Computed values

* Li$_2$TaNbO$_6$ (R3, #146): PBEsol hole eff. mass (directional harmonic avg.) 2.056 m₀
* Sn$_2$PtS$_6$ (P$\bar{3}$m1, #164): PBE+D3(BJ) (remark: doubtful) hole eff. mass (directional harmonic avg.) 1.511 m₀